At the harmonic transition-state theory on optB88-vdW//rev-vdW-DF2 level, the reaction NH3* + Cl* → NH2* + HCl* on Al-terminated Al3Ti(110) (remark: the same calculation in rev-vdW-DF2 missed its lab check on barriers; a lower minimum lies just before the saddle) shows a log10 k_fwd (s⁻¹ per site, unit coverages) at 200 °C of -1.3, a log10 k_fwd (s⁻¹ per site, unit coverages) at 300 °C of 1.0 and a log10 k_fwd (s⁻¹ per site, unit coverages) at 400 °C of 2.6.

According to LAK on r2SCAN geometries, an O atom (neighbours In at 2.04 Å (which has 4 O), In at 2.06 Å (5 O), In at 2.09 Å (5 O); 2.54 Å from the defect) at an O vacancy (charge 0; the missing O was bonded to 2 In and 1 Ga; nearest metals Ga at 1.6 Å, In at 2.2 Å, In at 2.6 Å, Ga at 3.0 Å and In at 3.6 Å) in amorphous indium-gallium oxide (3:1 In:Ga) (remark: such values missed their lab check; a learned potential made the glass) has a C_Q(¹⁷O) of 6.42 MHz and a quadrupole asymmetry parameter η of 0.41.

At the PBE0-D3(BJ)//ωB97X-D3(BJ) level, the gas-phase dissociative electron attachment e⁻ + WF6(PMe3) → WF6⁻ + PMe3 (remark: not checked against measurements) shows a minimum energy thermochemically required for the reaction at 0 K of -2.28 eV.

At the transition-state theory on HSE06-D3(BJ)//r2SCAN+rVV10 level, (cyclopentadienyl)tris(dimethylamido)hafnium adsorbed on a full inhibitor layer of trimethoxy(phenyl)silane (bound by SiPh(OMe)3 + H* → SiC8H11O2* + CH4O; 2.1 per nm²), less one molecule per cell, on amorphous SiO2 with 4.1 OH per nm² (1.45 nm² cell, gas at 10 Pa) (remark: not checked against measurements; one patch of a glass that a learned potential made; the reference layer relaxed to a lower form; the slab has a lower form; with estimated vibrations) shows a log10 of the fractional coverage of physisorbed or chemisorbed intact molecules in equilibrium with the gas at 250 °C, not counting reactions of -4.5.

According to r2SCAN+rVV10, 3-atom Rh cluster on the Ru(0001) surface (lowest total energy among the structures sampled, no cluster-surface reaction) (remark: this method missed its lab check) has a binding energy per atom relative to isolated adatoms (positive = bound) of 0.29 eV, an energy to remove one atom from the cluster as an isolated adatom of 0.59 eV, an E/atom above the bulk metal of 0.59 eV and a cluster binding energy per atom with respect to atoms in vacuum (> 0 if bound) of 5.20 eV.

At the RPBE//rev-vdW-DF2 level, RuP (space group Pnma) (remark: has imaginary modes; only collinear orders in a small cell were searched) shows a total magnetic moment per formula unit of 0.00 μ_B and a maximum local magnetic moment of 0.12 μ_B.

At the harmonic transition-state theory on RPBE//rev-vdW-DF2 level, the splitting of surface-bound N2H4 into 2 surface-bound NH2 fragments on molybdenum(110) with a pre-existing bromine coverage of 3.6 atoms per nm² (supercell area of 1.12 nm²) shows a log10(k_f/s⁻¹) at 200 °C of 10.8, a log10(k_f/s⁻¹) at 300 °C of 11.3, a log10(k_f/s⁻¹) at 400 °C of 11.6 and a log10(k_rev/s⁻¹) at 300 °C, per site at unit coverages of -11.1.

At the PBE0-D3(BJ)//ωB97X-D3(BJ) level, the silyl-transfer reaction IrH(CO)4 + SiH4 → Ir(SiH3)(CO)4 + H2 in the gas phase (remark: not checked against measurements) shows a 298 K reaction enthalpy of -27.2 kJ mol⁻¹.

According to r2SCAN+rVV10, the reaction HCl(g) → Cl(surface) + 1/2 H2(g) on originally adsorbate-free Si(100) with buckled dimer rows in p(2×2) order, with 10.2 Cl nm⁻² added by adsorption (1.18 nm² supercell) (remark: this method missed its lab check on metals; a rebuilt layer, which a real surface needn't reach) has an average reaction energy from zero to this coverage of -1.42 eV.

According to HSE06, a Si vacancy (V_Si) in sinoite (disilicon dinitride oxide) (charge -1, spin 1/2, about C1 symmetry, nucleus: O with 2 Si at 1.62 to 1.63 Å, 2.64 Å from the atom with the most spin) (remark: this charge is never the stable one) has an atomic p spin population ρ_p (PAW sphere) of 0.029 electrons.

At the r2SCAN with HSE06 band edges level, a S-for-Si substitution (S_Si) in hexagonal molybdenum disilicide (remark: a charge may not be stable; a further charge may be stable; this method missed its lab check) shows a maximum stable charge state of 2 e and a lowest thermodynamically stable charge state of -2 e.

According to B3LYP-D4/C-PCM, the second intermediate in the aqueous cleavage of the Si-Si bond of Si(SiH3)2(OH)-SiH3 (a cluster model of silicon) by two HF (3 further explicit waters, etchant at 1 mol/L, its parts already together, associative path; at this point: with the bond broken and a new group on the center) has a distance between the central Si and the leaving Si of 4.304 Å, a Si-F bond length (entering group) of 1.642 Å and an angle between the newly bound group and the leaving group at the reaction center of 109 degrees.

According to HSE06 on r2SCAN geometries, an O atom (bonded to 2 In, 1 Ga and 1 Zn; 3.31 Å from the defect) at an O vacancy (charge +2; the missing O was bonded to 1 In, 1 Ga and 2 Zn; nearest metals Ga at 2.4 Å, In at 2.5 Å, Zn at 2.5 Å, Zn at 2.8 Å and Ga at 3.2 Å) in reduced-density amorphous InGaZnO4 (ρ = 5.53 g cm⁻³) (remark: such values missed their lab check; a learned potential made the glass) has a C_Q(¹⁷O) of 2.98 MHz.

At the r2SCAN molecular dynamics level, the recoil ejection of CuCl from the surface of initially clean Cu(110) with 1.4 Cl atoms added per nm² (kick along the outward normal to the group CuCl as a whole with ligands that it shared with its neighbours, which has 7 Cu-Cu and 1 Cl-Cu bonds to the surface and whose Cu lies 1.83 Å below the highest atom, 0.72 nm² cell at 0 K, one trajectory after a recoil of 4.452 eV) shows a CuCl restoring force (t = 273.79 fs) of 0.35 eV/Å.

According to a collision-limit estimate on ωB97M(2)//PBE0-D3(BJ), the gas-phase reaction BH2(OiPr) → BH(OiPr) + H (remark: not checked against measurements) has a common logarithm of an upper bound on the high-pressure-limit rate constant in s⁻¹ at 200 °C of -31.2, a common logarithm of an upper bound on the high-pressure-limit rate constant in s⁻¹ at 300 °C of -22.8 and a common logarithm of an upper bound on the high-pressure-limit rate constant in s⁻¹ at 400 °C of -16.9.

According to r2SCAN-D4/SMD//B3LYP-D4 with no outer waters, the aqueous conversion of [Hf(H3SiO4)(OH)4(H2O)]⁻ (octahedral, singlet, ligand bound by 1 O, protonated at O ×3) to [Hf(H3SiO4)(OH)4]⁻ (trigonal bipyramidal, singlet, ligand bound by 1 O, protonated at O ×3) (balanced by liquid water; ligand, in any protonation state: silicate) (remark: not checked against measurements) has a standard Gibbs energy change at 25 °C of 9.2 kJ mol⁻¹.

According to ωB97M-V//ωB97X-D3(BJ), the gas-phase dissociative electron attachment e⁻ + AlH2(OSiMe3) → AlH2⁻ + OSiMe3 (remark: not checked against measurements) has a minimum energy thermochemically required for the reaction at 0 K of 4.71 eV.

According to r2SCAN+rVV10, the TiBr4/NiSi(010) adsorption system, bare substrate, Pnma axes with b < a and b < c (molecular adsorption, coverage 0.89 nm⁻²) (remark: not checked against measurements; the thin slab distorts; the surface is metastable, as it has a lower form; at best metastable, as a reacted form is lower in r2SCAN+rVV10) has a ΔE_ads (negative means binding) of -2.46 eV.

At the B2GP-PLYP-D3(BJ)//ωB97X-D3(BJ) level, the gas-phase dissociative ionization e⁻ + AlMe(NH3) → AlMe⁺ + NH3 + 2 e⁻ (remark: not checked against measurements) shows a minimum energy thermochemically required for the reaction at 0 K of 8.07 eV.

At the PBEsol level, Pca21-phase ZrO2 with silicon on 6.25% of its cation sites and charge-uncompensated vacancies on 3.12% of its O sites (cell and ions relaxed to zero stress, single Zr30Si2O62 SQS cell, single-domain state, 1 along the long axis, 3 along P measured from the fluorite phase) (remark: not checked against measurements) shows a C11 of 320 GPa, a C22 of 358 GPa, a C33 of 360 GPa, a C23 of 129 GPa, a C13 of 109 GPa and a C12 of 127 GPa.

According to r2SCAN+rVV10, Ti_ad on the S-terminated surface of free-standing monolayer WSSe (Janus 2H) (remark: not checked against measurements) has a binding energy of the free neutral atom to the sheet (positive if bound) of 2.73 eV.

At the r2SCAN+rVV10 level, one Li atom on free-standing monolayer InSe with one Se vacancy in the upper face (where it lands from below) (remark: this method missed its lab check) shows an out-of-plane position relative to the sheet centre plane of -3.87 Å.

At the scalar-relativistic PBE0 level, a neutral Tc atom interacting with a neutral Lu atom in vacuum (lowest unrestricted SCF solution located) (remark: unlike r2SCAN's) shows a net number of unpaired electrons at 0.4 Å of 2.

According to LDA, Pca2₁ HfO2 with Y on 12.5% and Nb on 12.5% of the cation sites (cell and ions relaxed to zero stress, single Hf24Y4Nb4O64 SQS cell, single-domain state, 1 along the long axis, 3 along P measured from the fluorite phase) (remark: not checked against measurements) has a piezoelectric tensor element e33 of -1.65 C/m2, a piezoelectric tensor element e31 of -1.48 C/m2, a piezoelectric tensor element e32 of -1.47 C/m2, a piezoelectric tensor element e15 of -0.20 C/m2 and a piezoelectric tensor element e24 of 0.82 C/m2.

According to LDA, wurtzite Al0.67Sc0.33N alloyed with Ga at 8.33% of the cation sites ((0001) film, equibiaxial strain -3%, one SQS realization, cell contents Al28Sc16Ga4N48) (remark: the same calculation in r2SCAN+rVV10 missed its lab check) has a kt² of 7.9 %.

At the CCSD(T)//PBE0-D3(BJ) level, the gas-phase reaction cyclo[CH2CH2CH2CH2CH2] → cyclo[CH2CH2CH2CHCH] + H2 (remark: the same calculation in ωB97M-V missed its lab check on main-group barriers) shows a single-step activation enthalpy at 298 K of 481.0 kJ mol⁻¹.

According to ωB97M-V//ωB97X-D3(BJ), the gas-phase dissociation HNCO → NCO + H (parent molecule: isocyanic acid) (remark: not checked against measurements) has a bond dissociation energy D_0 of 4.70 eV.

According to r2SCAN+rVV10, a substrate-free ZrO2 film 5 cation layers thick, cut parallel to the (101) plane of the tetragonal P42/nmc crystal (indexed with a = 3.6 Å, b = 3.6 Å, c = 5.2 Å, coverage of 3 HCl per 45 Å² on each surface) (remark: not checked against measurements) has an average bond length in cation layer 1 from the surface (averaged over both surfaces) of 2.173 Å, an average bond length in cation layer 2 from the surface (averaged over both surfaces) of 2.141 Å and an average bond length in cation layer 3 from the surface (averaged over both surfaces) of 2.143 Å.

According to RPBE//rev-vdW-DF2, the reaction H2* → 2 H* on Si-terminated C49-TiSi2(021) (axes a < c < b) (remark: not checked against measurements) has a reaction energy with each species adsorbed separately of -0.57 eV.

At the ωB97M-V//ωB97X-D3(BJ) level, gaseous RuEt(CO) (name: carbonyl(ethyl)ruthenium) shows a Ru 4d character of the orbital vacated on vertical ionization of 96 % and an rms radius of the orbital vacated by ionization without geometry relaxation of 1.1 Å.

At the r2SCAN level, a Ga atom (bonded to 5 O; 2.41 Å from the defect) at interstitial H (charge +1; as a hydroxyl; nearest metals Ga at 2.4 Å, Ga at 2.5 Å, In at 2.6 Å, In at 2.9 Å and In at 3.1 Å) in amorphous indium-gallium oxide (1:2 In:Ga) (remark: such values missed their lab check; a learned potential made the glass) shows a gallium-71 quadrupolar coupling C_Q of 9.7 MHz and a quadrupole asymmetry parameter η of 0.59.

According to DD-RSH-CAM, a Mo-for-Ca substitution (Mo_Ca) in fluorite calcium fluoride (remark: this charge state isn't settled) has a Mo–F nearest-neighbour bond length for charge +1 of 2.08 Å, a Δr(Mo) from the lattice site, q = +1 of 0.00 Å, a Mo–F nearest-neighbour bond length for charge 0 of 2.16 Å, a Δr(Mo) from the lattice site, q = 0 of 0.00 Å, a Mo–F nearest-neighbour bond length for charge -1 of 2.08 Å and a Δr(Mo) from the lattice site, q = -1 of 1.04 Å.